DFT results

We ran ωB97M-V//ωB97X-D3(BJ) on the gas-phase dissociation GaH(OtBu) → Ga(OtBu) + H (remark: not checked against measurements) and found that its bond dissociation energy at 0 K is 1.00 eV.
We ran ωB97M-V//ωB97X-D3(BJ) on the gas-phase dissociation Cu(PF3) → Cu + PF3 (remark: not checked against measurements) and found that its bond dissociation energy at 0 K is 0.25 eV.
We ran r2SCAN-D4//ωB97X-D3(BJ) on SiHBrI$_2$ → SiBrI$_2$ + H (gas phase) (remark: not checked against measurements) and found that its bond dissociation energy at 0 K is 3.37 eV.
We ran r2SCAN-D4//ωB97X-D3(BJ) on the gas-phase dissociation GeMeBr2 → GeBr2 + CH3 (remark: not checked against measurements) and found that its bond dissociation energy at 0 K is 1.28 eV.
We ran B2GP-PLYP-D3(BJ)//ωB97X-D3(BJ) on the gas-phase dissociation SiEt4 → SiEt3 + C2H5 (remark: not checked against measurements) and found that its bond dissociation energy at 0 K is 3.68 eV.
When the gas-phase dissociation ZnH(tBu) → Zn(tBu) + H is calculated with B2GP-PLYP-D3(BJ)//ωB97X-D3(BJ) (remark: not checked against measurements), the bond dissociation energy at 0 K is 3.08 eV.
When the gas-phase dissociation SnMe(NH2)2 → Sn(NH2)2 + CH3 is calculated with ωB97M-V//ωB97X-D3(BJ) (remark: not checked against measurements), the bond dissociation energy at 0 K is 0.85 eV.
We ran ωB97M-V//ωB97X-D3(BJ) on the gas-phase dissociation SbHMe2 → SbMe2 + H (remark: not checked against measurements) and found that its bond dissociation energy at 0 K is 2.79 eV.
When the gas-phase dissociation ZnMe(NEtMe) → ZnMe + NEtMe is calculated with r2SCAN-D4//ωB97X-D3(BJ) (remark: not checked against measurements), the bond dissociation energy at 0 K is 2.81 eV.
We ran r2SCAN-D4//ωB97X-D3(BJ) on the gas-phase dissociation SnMe3(OCH2CF3) → SnMe3 + OCH2CF3 (remark: not checked against measurements) and found that its bond dissociation energy at 0 K is 3.53 eV.
When the gas-phase dissociation ZrCl2(NMe2) → ZrCl2 + NMe2 is calculated with B2GP-PLYP-D3(BJ)//ωB97X-D3(BJ) (remark: not checked against measurements), the bond dissociation energy at 0 K is 4.23 eV.
We ran B2GP-PLYP-D3(BJ)//ωB97X-D3(BJ) on the gas-phase dissociation HfCp2H → HfCpH + Cp (remark: not checked against measurements; a ground state's spin is unsure; a structure keeps a stray imaginary mode) and found that its bond dissociation energy at 0 K is 5.08 eV.
When the gas-phase dissociation SnHEt2 → SnHEt + C2H5 is calculated with B2GP-PLYP-D3(BJ)//ωB97X-D3(BJ) (remark: not checked against measurements), the bond dissociation energy at 0 K is 1.49 eV.
We ran B2GP-PLYP-D3(BJ)//ωB97X-D3(BJ) on the gas-phase dissociation BaF2 → BaF + F (remark: not checked against measurements) and found that its bond dissociation energy at 0 K is 5.95 eV.
When IrS$_3$ → IrS$_2$ + S (gas phase) is calculated with ωB97M-V//ωB97X-D3(BJ) (remark: not checked against measurements; spin-contaminated), the bond dissociation energy at 0 K is 3.62 eV.
We ran PBE0-D3(BJ)//ωB97X-D3(BJ) on HC$_3$N → NCC + CH (gas phase) (parent molecule: cyanoacetylene) (remark: not checked against measurements) and found that its bond dissociation energy at 0 K is 9.32 eV.
We ran PBE0-D3(BJ)//ωB97X-D3(BJ) on the gas-phase dissociation 1,3-C4F6 → CF2CFCCF2 + F (parent molecule: hexafluoro-1,3-butadiene) (remark: not checked against measurements) and found that its bond dissociation energy at 0 K is 4.44 eV.
When the gas-phase dissociation PbH4 → PbH3 + H is calculated with r2SCAN-D4//ωB97X-D3(BJ) (remark: not checked against measurements), the bond dissociation energy at 0 K is 2.73 eV.
When MoCl$_2$Br$_2$ → MoCl$_2$Br + Br (gas phase) is calculated with ωB97M-V//ωB97X-D3(BJ) (remark: not checked against measurements), the bond dissociation energy at 0 K is 2.63 eV.
When RuBr$_2$(CO)$_2$ → RuBr(CO)$_2$ + Br (gas phase) is calculated with ωB97M-V//ωB97X-D3(BJ) (remark: not checked against measurements), the bond dissociation energy at 0 K is 2.32 eV.
When the gas-phase dissociation GeH3(iBu) → GeH2(iBu) + H is calculated with ωB97M-V//ωB97X-D3(BJ) (remark: not checked against measurements), the bond dissociation energy at 0 K is 3.55 eV.
When the gas-phase dissociation AlMe(iBu) → AlMe + iBu is calculated with PBE0-D3(BJ)//ωB97X-D3(BJ) (remark: not checked against measurements), the bond dissociation energy at 0 K is 1.80 eV.
When the gas-phase dissociation GeH2(OMe) → GeH(OMe) + H is calculated with B2GP-PLYP-D3(BJ)//ωB97X-D3(BJ) (remark: not checked against measurements), the bond dissociation energy at 0 K is 1.71 eV.
When the gas-phase dissociation GaBr3(py) → GaBr2(py) + Br (py: pyridine) is calculated with B2GP-PLYP-D3(BJ)//ωB97X-D3(BJ) (remark: not checked against measurements), the bond dissociation energy at 0 K is 3.89 eV.
We ran ωB97M-V//ωB97X-D3(BJ) on the gas-phase dissociation GeH2(NH2) → GeH(NH2) + H (remark: not checked against measurements) and found that its bond dissociation energy at 0 K is 1.64 eV.
We ran B2GP-PLYP-D3(BJ)//ωB97X-D3(BJ) on MnO(OH) → MnO + OH (gas phase) (remark: not checked against measurements) and found that its bond dissociation energy at 0 K is 3.87 eV.
When SiCl(NCO) → Si(NCO) + Cl (gas phase) is calculated with r2SCAN-D4//ωB97X-D3(BJ) (remark: not checked against measurements), the bond dissociation energy at 0 K is 4.41 eV.
When (SiCl$_3$)$_2$O → SiCl$_3$OSiCl$_2$ + Cl (gas phase) (parent molecule: hexachlorodisiloxane) is calculated with PBE0-D3(BJ)//ωB97X-D3(BJ) (remark: not checked against measurements), the bond dissociation energy at 0 K is 4.69 eV.
When the gas-phase dissociation TiCl4 → TiCl3 + Cl is calculated with PBE0-D3(BJ)//ωB97X-D3(BJ) (remark: not checked against measurements), the bond dissociation energy at 0 K is 3.79 eV.
When TeO$_2$F → TeOF + O (gas phase) is calculated with B2GP-PLYP-D3(BJ)//ωB97X-D3(BJ) (remark: not checked against measurements), the bond dissociation energy at 0 K is 2.39 eV.
When CrOCl$_3$ → CrOCl$_2$ + Cl (gas phase) is calculated with r2SCAN-D4//ωB97X-D3(BJ) (remark: not checked against measurements), the bond dissociation energy at 0 K is 2.74 eV.
We ran ωB97M-V//ωB97X-D3(BJ) on GeCl$_2$I$_2$ → GeCl$_2$I + I (gas phase) (remark: not checked against measurements) and found that its bond dissociation energy at 0 K is 2.33 eV.